DFT results

crystal & symmetry & theory & remark & direct-transition absorption coefficient α(589 nm) [per μm] & ideal solar conversion efficiency of a 0.5 micron thick PV cell without phonon-assisted absorption [%] \\
\hline
TcBa₂NaH₆ & Fm3̄m & r2SCAN shifted to the HSE06 gap & - & 0.00 & 9.0 \\
petzite AuAg₃Te₂ & - & r2SCAN shifted to the HSE06 gap & - & 23 & 17.7 \\
Hg₃Se₂F₂ & I2₁3 & r2SCAN shifted to the HSE06 gap & - & 0.00 & 5.9 \\
ReTl₂Br₆ & Fm3̄m & r2SCAN+rVV10 shifted to the HSE06 gap & - & 0.00 & 4.7 \\
Pa₃BiTl₄O₁₂ & Im3̄m & r2SCAN shifted to the HSE06 gap & - & 2.9 & 24.6 \\
VCdCs₂Br₆ & Fm3̄m & r2SCAN+U+rVV10 shifted to the HSE06 gap & - & 0.00 & 0.7 \\
Ba4TiP4 & P-43n & r2SCAN+rVV10 shifted to the HSE06 gap & - & 18 & 28.3 \\
PuTlK₂O₆ & Fm3̄m & r2SCAN shifted to the HSE06 gap & - & 0.00 & 12.7 \\
BiAuSrBa & F4̄3m & r2SCAN shifted to the HSE06 gap + spin-orbit coupling & - & 59 & 13.0 \\
Ba2HgSn & Fm-3m & r2SCAN shifted to the HSE06 gap & - & 80 & 3.2 \\
UAcN₃ & Pm3̄m & r2SCAN shifted to the HSE06 gap & - & 0.00 & 13.8 \\
HfS₂ & Fd3̄m & r2SCAN shifted to the HSE06 gap & - & 2.0 & 24.9 \\
LiMgHgBi & F-43m & r2SCAN shifted to the HSE06 gap & The value of refractive_index_at_long_wavelengths lies beyond what a crystal can have, so it's doubtful & 93 & 0.4 \\
LaMn3Rh4O12 & Im-3 & r2SCAN+U shifted to the HSE06 gap & - & 0.00 & 12.1 \\
TlCl & Pm3̄m & r2SCAN shifted to the HSE06 gap + spin-orbit coupling & - & 0.00 & 8.9 \\
CrTlCs₂I₆ & Fm3̄m & r2SCAN+U+rVV10 shifted to the HSE06 gap & - & 35 & 24.5 \\
Cr₄GaAuS₈ & F4̄3m & r2SCAN shifted to the HSE06 gap & - & 4.8 & 26.9 \\
HfCoSr₂O₆ & Fm3̄m & r2SCAN+U shifted to the HSE06 gap & - & 0.00 & 7.5 \\
Ba2Sn & Fm-3m & r2SCAN shifted to the HSE06 gap & - & 46 & 13.9 \\
AgBi5Te8 & F-43m & r2SCAN+rVV10 shifted to the HSE06 gap & - & 29 & 25.4 \\
InAuHf & F4̄3m & r2SCAN shifted to the HSE06 gap & - & 50 & 11.6 \\
V₂Gd₂O₇ & Fd3̄m & r2SCAN+U shifted to the HSE06 gap & - & 0.00 & 8.5 \\
Ir₂ZnSe₄ & Fd3̄m & r2SCAN shifted to the HSE06 gap & - & 7.1 & 24.5 \\
LaPdSb & F-43m & r2SCAN+rVV10 shifted to the HSE06 gap & - & 48 & 10.1 \\
CoBiS & P2₁3 & r2SCAN shifted to the HSE06 gap & - & 57 & 27.0 \\
TcTlCs₂Cl₆ & Fm3̄m & r2SCAN+rVV10 shifted to the HSE06 gap & - & 3.5 & 9.6 \\
NpUAc₂N₆ & Fm3̄m & r2SCAN shifted to the HSE06 gap & - & 7.7 & 23.7 \\
cubic K₂TeBr₆ & Fm3̄m & r2SCAN+rVV10 shifted to the HSE06 gap & - & 0.00 & 6.9 \\
PuFr₂I₆ & Fm3̄m & r2SCAN+rVV10 shifted to the HSE06 gap & - & 8.8 & 29.2 \\
Bi₂Mg₆AsN & Fm3̄m & r2SCAN shifted to the HSE06 gap + spin-orbit coupling & - & 31 & 8.3 \\
W₄InSe₈ & F4̄3m & r2SCAN shifted to the HSE06 gap & - & 12 & 16.2 \\
CoTlCs₂F₆ & Immm & r2SCAN+U shifted to the HSE06 gap & - & 0.00 & 8.7 \\